DFT results

compound	case	functional	remark	Fermi level above the 4H-SiC VBM at which charge states 0 and -1 have equal formation energy [eV]	Fermi level above the 4H-SiC VBM at which charge states -1 and -2 have equal formation energy [eV]
substitutional Sn at the Si site near the interface between SiO₂ and the polar faces of 4H-SiC	1.2 Å into the amorphous SiO2 from interface 2, the C face, (000-1), of 4H-SiC against SiO2, at a site bonded to 1 C + 3 O	TASK	one site in one model; includes a wider rearrangement of the stack; its depth differs with its charge; the same calculation in HSE06 missed its lab check	1.86	2.43